Task: estimate the DFT (r2SCAN) result for BaCuIn<sub>2</sub>Ge [No. 107].
Answer: R at λ = 450 nm 59 %, R at λ = 550 nm 57 %, R at λ = 633 nm 55 % and R at λ = 650 nm 55 %